Computed values

substrate-free Hf₀.₅Zr₀.₅O₂ film with a thickness of 8 cation layers, cut parallel to the (001) plane of the polar Pca21 crystal, polar axis c, Hf and Zr in alternate planes, in-plane lattice relaxed, with areas as cut, bare, faces named by its polarization as cut
functional: one-shot HSE06 on r²SCAN+rVV10 orbitals and geometries
remark: not checked against measurements; the film left that phase as it relaxed, and what it became depends on the search; the k-mesh can miss a band edge
ionisation energy (polarization's positive face): 9.05 eV
ionisation energy (polarization's negative face): 9.04 eV
electron affinity (polarization's positive face): 3.02 eV
electron affinity (polarization's negative face): 3.01 eV
theoretical band gap (counting any surface states): 6.0 eV

a free-standing (100) film of 6 cation layers cut from monoclinic (P21/c) ZrO2, with 1 × (O replaced by NH) on each face per 28 Å² cell
functional: one-shot HSE06 on r²SCAN+rVV10 orbitals and geometries
remark: this method missed its lab check; sensitive to the arrangement of H; the k-mesh can miss a band edge
ionisation energy (from the bulk band edge, mean of both faces): 7.07 eV

a free-standing (100) film of 6 cation layers cut from monoclinic (P21/c) HfO2, with 1 × (O replaced by NH) on each face per 27 Å² cell
functional: r²SCAN+rVV10
remark: the same calculation in HSE06 missed its lab check; sensitive to the arrangement of H; the k-mesh can miss a band edge
ionisation energy (from the bulk band edge, mean of both faces): 6.36 eV